Simulation summary

* Ag1 F6 Ga1 In2 in P-3m1: DFT-PBEsol (remark: doubtful) mh* (harmonic average over directions) 1.852 m_e
* Cl1 H1 O1 Th1 in R-3m: r2SCAN+D3(BJ) mh* (harmonic average over directions) 0.938 m_e
* B2Al2PSb2As in C2: DFT (r2SCAN) mh* (harmonic average over directions) 0.236 m_e
* Sc4Se3STe2 in C2: DFT (r2SCAN) mh* (harmonic average over directions) 0.268 m_e
* Hg1 Mg1 S5 Zn3 in R3m: SG4 mh* (harmonic average over directions) 0.470 m_e
* Cd1 K2 S3 Te1 Th1 in Pm: DFT-PBEsol mh* (harmonic average over directions) 0.533 m_e, VRH shear modulus G 13.47 GPa, Hill Young's modulus EH 35.46 GPa, maximum phonon frequency at Γ (simulation cell) 275.3 cm⁻¹, E_mix (ref. K2CdThTe4 and K2CdThS4, both P2/m) -13.68 meV/atom, Poisson's ratio (Voigt–Reuss–Hill average) 0.316
* Mg4HgSTe4 in R3m: DFT (r2SCAN) mh* (harmonic average over directions) 0.286 m_e
* Ag2 Ba2 S4 Sc2 Se1 Te1 in Amm2: DFT-PBEsol (remark: doubtful) mh* (harmonic average over directions) 0.602 m_e
* Al1 Ba2 In1 O5 in Imma: DFT-PBEsol (remark: doubtful) mh* (harmonic average over directions) 0.691 m_e
* Br4 Fr2 I1 Li3 in Cm: DFT (r2SCAN) (remark: doubtful) mh* (harmonic average over directions) 1.394 m_e
* Ag2 Al1 F6 Na1 in R-3: r2SCAN+rVV10 (remark: doubtful) mh* (harmonic average over directions) 5.265 m_e
* As1 Cs2 P1 Zn2 in C2/m: DFT (LDA) mh* (harmonic average over directions) 0.138 m_e, E_mix (ref. CsZnP and CsZnAs, both P63/mmc) 0.471 meV/atom
* Ga1 Ge2 P1 in I-42d: N12 mh* (harmonic average over directions) 0.083 m_e
* In5GaP5Sb in Pmm2: DFT (r2SCAN) (remark: doubtful) mh* (harmonic average over directions) 0.149 m_e
* Hf1 La1 O6 Ta1 in P42nm: TM mh* (harmonic average over directions) 4.004 m_e
* Ga3Al2As4Sb in Imm2: WC mh* (harmonic average over directions) 0.106 m_e
* Ga1 In1 Mg4 N8 Nb2 in Pm: DFT (r2SCAN) mh* (harmonic average over directions) 1.837 m_e
* Ca2 H4 Pd1 in I4/mmm: DFT (r2SCAN) mh* (harmonic average over directions) 0.807 m_e
* LiGaC in F-43m: WC mh* (harmonic average over directions) 0.261 m_e, VRH shear modulus G 121.4 GPa, Hill Young's modulus EH 277.4 GPa, elastic stiffness c11 329.6 GPa, elastic stiffness c12 29.28 GPa
* Br1 Cl3 Hf2 S4 in P1: rVV10 mh* (harmonic average over directions) 1.877 m_e, VRH shear modulus G 14.29 GPa, Hill Young's modulus EH 36.51 GPa, maximum phonon frequency at Γ (simulation cell) 513.7 cm⁻¹, E_mix (ref. HfS2Br2 and HfS2Cl2, both P-1) 1.834 meV/atom, Poisson's ratio (Voigt–Reuss–Hill average) 0.277
* Au1 O4 P1 in I-4: mBEEF (remark: doubtful) mh* (harmonic average over directions) 2.866 m_e
* Ca1 La2 O6 Zr1 in R3: DFT (r2SCAN) (remark: doubtful) mh* (harmonic average over directions) 2.410 m_e
* S5 Sn3 Te1 in P31m: mTASK (remark: doubtful) mh* (harmonic average over directions) 0.954 m_e
* Hg1 N2 in C2/m: MGGAC mh* (harmonic average over directions) 0.377 m_e
* Bi1 Br2 S2 Sb1 in P-1: LAK mh* (harmonic average over directions) 1.247 m_e
* S5 Te1 Zn6 in Cm: optPBE-vdW mh* (harmonic average over directions) 0.324 m_e
* ordered Sr0.2Ca0.8O in C2/m: r2SCAN+D4 mh* (harmonic average over directions) 0.889 m_e
* Mg2CdHgZn2Te6 in P2: DFT (LDA) (remark: doubtful: the cell isn't fully relaxed) mh* (harmonic average over directions) 0.326 m_e, E_mix (ref. MgCdZnTe3 and MgHgZnTe3, both P2) -0.072 meV/atom
* Be1 Mg3 N2 O1 in P4/mmm: DFT-PBEsol (remark: doubtful) mh* (harmonic average over directions) 1.197 m_e
* O4 Zn2 Zr1 in Pbam: DFT-PBEsol mh* (harmonic average over directions) 1.495 m_e, VRH shear modulus G 58.35 GPa, Hill Young's modulus EH 156.7 GPa, Poisson's ratio (Voigt–Reuss–Hill average) 0.343, vL (polycrystal) 6.497 km s⁻¹
* Al1 Nb1 O6 Sn2 in Pmm2: SCAN+rVV10 (remark: doubtful) mh* (harmonic average over directions) 0.464 m_e
* Cl1 F3 K2 Pd1 in Amm2: mBEEF (remark: doubtful) mh* (harmonic average over directions) 1.967 m_e